Computed values

Si$_{3}$GeSn$_{2}$ (No. 44), +1% equibiaxial strain in (001) by PBE -> cell volume per atom 25.9 Å^3/atom
Sc2GaAlO6 (Cm) by PBEsol -> mass density 4.290 g/cm3, average distance from each atom to its closest neighbor 1.923 Å, lattice constant a 11.77 Å, b-axis lattice constant 3.054 Å, c-axis lattice parameter 6.362 Å, angle between the a and c axes of the conventional cell 106.9 °